| crystal | symmetry | case | functional | remark | top zone-centre optical mode [1/cm] | measured |
|---|---|---|---|---|---|---|
| rock salt ZrC | Fm-3m, #225 | - | DFT (r2SCAN) | without LO-TO splitting | 405 | zone-centre TO phonon 13 THz, or 434 cm⁻¹ (zone-centre optical mode, TO and LO not distinguished) |
| hcp Ni | P63/mmc, #194 | ε = +1.6% along [1-100], all other strain components zero | DFT (PBEsol) | without LO-TO splitting | 298 | - |
| YBr | P-3m1, #164 | in the unit cell of YI | rVV10 | without LO-TO splitting | 202 | - |
| Sn2SiGeS8 | Pmmm | - | MACE-MPA-0 (machine-learned potential) | without LO-TO splitting | 348 | - |